{"formula": "Al2Yb2O5", "sg": "Pnma", "xc": "r²SCAN", "net magnetization [μB per atom]": 0.00}
{"formula": "Rb2GeSbOS3I", "sg": "P21", "xc": "r²SCAN+rVV10", "density ρ [g/cm³]": 3.79, "cohesion energy [eV atom⁻¹]": 3.55}
{"formula": "CdBaTe2", "sg": "P3m1", "xc": "r²SCAN+rVV10", "remark": "without LO-TO splitting", "highest phonon wavenumber at q = 0 (without LO–TO splitting) [cm^-1]": 173}
{"formula": "W2TiO8", "sg": "C2/c", "xc": "r²SCANh", "static εr": 18.5}
{"formula": "Pa2O5", "sg": "R-3m", "xc": "HSE", "net magnetization [μB per atom]": 0.00}
{"formula": "PdBa2F6", "sg": "Cmce", "xc": "r²SCAN+rVV10", "net magnetization [μB per atom]": 0.00}
{"formula": "AsSF (013) surface", "sg": "P212121", "xc": "r²SCAN+rVV10", "E_surf [J m⁻²]": 0.28}
{"formula": "OsRu2Ti3P3 (230) surface", "sg": "Pnma", "xc": "r²SCAN+rVV10", "electron work function [eV]": 4.39}
{"formula": "TbCoGeH2", "sg": "P63/mmc", "xc": "r²SCAN", "ρph(300 K) along the best-conducting direction (r2SCAN) [uOhm cm]": 34.42, "resistivity anisotropy ρ_max/ρ_min (r2SCAN)": 1.45, "phonon-limited resistivity at 77 K from the Ziman formula (r2SCAN) [uOhm cm]": 6.20, "phonon-limited (1/ρ)(dρ/dT) at T = 300 K from r2SCAN [% per K]": 0.376, "Drude momentum relaxation time at T = 300 K calculated with r²SCAN [fs]": 7.1, "unscreened plasma frequency ωp from the r²SCAN functional [eV]": 4.24}
{"formula": "Zn3P2", "sg": "Ia-3", "xc": "r²SCAN", "enthalpy of formation [eV atom⁻¹]": -0.25, "measured": "Zn3P2 (P42/nmc): formation enthalpy -38 kcal/mol, or -0.33 eV/atom (298 K)"}
{"formula": "PbSr3Te4", "sg": "Pm-3m", "xc": "r²SCAN+rVV10", "enthalpy of formation [eV atom⁻¹]": -1.65}
{"formula": "GaNbSi", "sg": "I41/amd", "xc": "r²SCAN+D4", "G [GPa]": 118, "Young's modulus [GPa]": 285}
{"formula": "SiAs", "sg": "R3m", "xc": "r²SCAN+rVV10", "net magnetization [μB per atom]": 0.00}
{"formula": "MgSiN2", "sg": "Pna21", "case": "temperature: 300", "xc": "Boltzmann equation in PET-MAD, on a structure that the potential relaxed and DFT didn't", "direction-averaged lattice thermal conductivity at 300 K from the phonon BTE with a machine-learning interatomic potential [W/m-K]": 50.18, "largest eigenvalue of the κl tensor at 300 K (MLIP + BTE) [W/m-K]": 51.71, "κL along the lowest-κ direction at 300 K (MLIP, BTE) [W/m-K]": 47.62, "MLIP-based Boltzmann-transport lattice thermal conductivity anisotropy (highest/lowest direction) at 300 K": 1.09, "mean phonon thermal conductivity κph at 300 K for isotopically pure material (Boltzmann transport, machine-learned force field) [W/m-K]": 52.36, "phonon ⟨Γ/ω⟩ at 300 K (MLIP, BTE) [%]": 0.45}
{"formula": "InZnAc", "sg": "P63mc", "xc": "r²SCAN+rVV10", "enthalpy of formation [eV atom⁻¹]": -0.53}
{"formula": "Ca2FePdH6", "sg": "C2/m", "xc": "r²SCAN", "net magnetization [μB per atom]": 0.00}
{"formula": "SnHfO4", "sg": "Cmmm", "case": "temperature: 300, grain: 20", "xc": "Boltzmann equation in r²SCAN", "mean κ_lat at T = 300 K obtained by solving the phonon Boltzmann equation with r2SCAN force constants [W/m-K]": 31.58, "lattice thermal conductivity along the least conductive direction at 300 K (BTE, r2SCAN) [W/m-K]": 24.11, "ratio of maximum to minimum directional lattice thermal conductivity at 300 K from the Boltzmann transport equation with the r2SCAN functional": 1.86, "mean phonon Γ/ω at 300 K (r2SCAN BTE) [%]": 1.04, "off-diagonal fraction κOD/κL at 300 K (BTE, r2SCAN) [%]": 1.05, "r²SCAN κl,avg at T = 300 K and grain size d = 20 nm [W/m-K]": 9.5}
{"formula": "CoZn5Cu4S10", "sg": "R3m", "xc": "r²SCAN", "net magnetization [μB per atom]": 0.00}
{"formula": "HgCuZr2Hf2", "sg": "P4/mmm", "xc": "r²SCAN", "net magnetization [μB per atom]": 0.00}
{"formula": "RuTa3", "sg": "Fm-3m", "case": "spin-orbit: if heavy", "xc": "the bands' velocities (r²SCAN, with PBEsol's spin-orbit correction)", "plasma energy ħω_p calculated with r2SCAN, including any SOC shift [eV]": 5.41}
{"formula": "AlNiYSi (101) surface", "sg": "Cmcm", "case": "NM calculation", "xc": "r²SCAN", "E_surf [J m⁻²]": 1.56}
{"formula": "chalcopyrite BeSiN2", "sg": "I-42d", "case": "temperature: 300", "xc": "Boltzmann equation in r²SCAN", "κl,avg at T = 300 K (r²SCAN) [W/m-K]": 179.0, "lattice thermal conductivity along the least conductive direction at 300 K (BTE, r2SCAN) [W/m-K]": 166.31, "ratio of maximum to minimum directional lattice thermal conductivity at 300 K from the Boltzmann transport equation with the r2SCAN functional": 1.23, "mean phonon Γ/ω at 300 K (r2SCAN BTE) [%]": 0.10, "off-diagonal fraction κOD/κL at 300 K (BTE, r2SCAN) [%]": 0.00}
{"formula": "Sn3Y2Te6", "sg": "C2/m", "xc": "r²SCAN", "high-frequency dielectric constant": 21.97}
{"formula": "SiC", "sg": "P-3m1", "xc": "r²SCAN", "density ρ [g/cm³]": 3.17, "decomposition energy ΔEd (compound minus competing phases) [meV atom⁻¹]": 103, "cohesion energy [eV atom⁻¹]": 6.34, "measured": "SiC (phase not stated): density 3.2 g/cm³ (fiber), cohesive energy 1185 kJ/mol"}
{"formula": "r-BN", "sg": "R3m", "xc": "r²SCAN, for one domain at 0 K", "unsigned longitudinal piezoelectric modulus d in the c direction [pC/N]": 3.4}
{"formula": "AlKHF3", "sg": "Cmmm", "xc": "r²SCAN+rVV10", "density ρ [g/cm³]": 2.80, "decomposition energy ΔEd (compound minus competing phases) [meV atom⁻¹]": 21, "cohesion energy [eV atom⁻¹]": 4.43}
{"formula": "SnZn2SiN4", "sg": "I-4", "xc": "HSE", "enthalpy of formation [eV atom⁻¹]": -0.40}
{"formula": "β-MgMoO4", "sg": "C2/m", "case": "temperature: 300", "xc": "Boltzmann equation in the hybrid HSE06", "direction-averaged lattice thermal conductivity κ_lat at 300 K from the HSE06 phonon BTE [W/m-K]": 1.84, "lattice contribution to the thermal conductivity at 300 K, minimized over direction (Boltzmann equation, HSE06 hybrid functional) [W/m-K]": 1.69, "ratio of maximum to minimum directional lattice thermal conductivity at 300 K from the Boltzmann transport equation with HSE06": 1.26, "mode-averaged phonon linewidth normalized by frequency at 300 K with the HSE06 hybrid functional [%]": 4.5, "ratio of coherences' conductivity κC to total lattice thermal conductivity at 300 K (Boltzmann equation, HSE06) [%]": 26.96}
{"formula": "FeYSr2O6", "sg": "P21/c", "xc": "r²SCAN+U", "average volume per atom [Å3/atom]": 12.9}
{"formula": "Ti18Sc17N36", "sg": "C2/m", "xc": "r²SCAN", "enthalpy of formation [eV atom⁻¹]": -2.03}
{"formula": "tetragonal scheelite BiVO4", "sg": "I41/a", "case": "(001) surface", "xc": "r²SCAN+rVV10", "IP [eV]": 7.46}
{"formula": "K3TaO4", "sg": "P2/c", "xc": "r²SCAN+rVV10", "density ρ [g/cm³]": 4.77, "decomposition energy ΔEd (compound minus competing phases) [meV atom⁻¹]": 39, "cohesion energy [eV atom⁻¹]": 5.27}